Calculated properties

a-Hf₂Si₂O₅N₂, reaction Hf-O + H2 → Hf-H + H-O of one molecule with one Hf-O bond, at one 1.96 Å bond picked for a low transition state, with the attacked Hf bonded to 4 O and 2 N, and the leaving O to 1 Si and 1 Hf at an angle of 131° to the bond, before the molecule comes
functional: r2SCAN+rVV10
remark: a learned potential made the glass
Bader atomic charge Q of the attacked hafnium centre: 2.53 e
Bader charge on the leaving O atom: -1.45 e

a-HfO₂, reaction Hf-O + H2S → Hf-SH + H-O of one molecule with one Hf-O bond, at one 2.08 Å bond picked for a low transition state and for a low product, with the attacked Hf bonded to 6 O, and the leaving O to 3 Hf at angles of 106° and 147° to the bond, before the molecule comes
functional: r2SCAN+rVV10
remark: a learned potential made the glass
Bader atomic charge Q of the attacked hafnium centre: 2.65 e
Bader charge on the leaving O atom: -1.31 e